crystal	case	functional	remark	result
HfO2/SiO2 on Si0.5Ge0.5(001) strained to Si	O atom (bonded to 2 Si at 1.65 to 1.66 Å with an angle of 160°; 2.8 Å from the defect's centre; 2.4 Å into the amorphous SiO2 from the Si0.5Ge0.5/SiO2 interface at the channel's upper face) at a Si dangling bond (backed by one Ge, one O and one Si) with added OH (charge 0; 0.2 Å into the amorphous SiO2 from the Si0.5Ge0.5/SiO2 interface at the channel's upper face) in a stack	HSE06 ΔSCF	atoms' shifts narrowly missed their lab check; one small model of the interface; the alloy is an ordered stand-in	O 1s core-electron binding energy (CEBE) minus its mean inside the amorphous SiO$_2$ on the channel's top face without the defect 0.27 eV
Hf$_{0.5}$Zr$_{0.5}$O$_2$ (orthorhombic, (100) orientation) on SiO$_2$ (amorphous)	O atom (bonded to 1 Si at 1.58 Å and 1 Hf at 2.07 Å with an angle of 97°; 4.7 Å from the defect's centre; 0.5 Å into the amorphous SiO2 from the interface) at an O vacancy (charge -2; 3.0 Å into the orthorhombic Hf0.5Zr0.5O2 from the interface) in a stack	r2SCAN ΔSCF on HSE06 geometries	atoms' shifts narrowly missed their lab check; one small model of the interface; the alloy is an ordered stand-in	O 1s binding energy shift with respect to the same atom without the defect -0.32 eV
hydroxylated alpha-phase Al$_2$O$_3$ (0001) with 15.3 × 10¹⁴ bridging OH groups per cm²	O atom (bonded to C and Hf; accepting an H bond from O; one of 4 alike) of intact adsorbed Hf(OEt)4, adsorbate coverage of 0.73 per nm²	HSE06 ΔSCF on r2SCAN+rVV10 geometries	not checked against measurements	core-level O 1s binding-energy shift (relative to O bonded to C and Hf in gaseous Hf(OEt)4, a mean over 4 such atoms) -0.86 eV
amorphous indium gallium oxide with an atomic In:Ga ratio of 1:2	O atom (of a hydroxyl; neighbours Ga at 1.94 Å (which has 4 O), In at 2.13 Å (6 O); H at 0.984 Å; 0.98 Å from the defect) at interstitial H (charge -1; as a hydroxyl; nearest metals Ga at 2.5 Å, In at 2.6 Å, Ga at 2.8 Å, In at 2.9 Å and Ga at 2.9 Å)	r2SCAN ΔSCF	a learned potential made the glass; metals trap two of the electrons, and in HSE06 such forms are almost never as stable as charge +1; includes a lasting rearrangement of the glass; without the cell's charged background, about 0.2 eV higher per unit of positive charge	O 1s core-level binding energy shift relative to the O average in the defect-free film 0.53 eV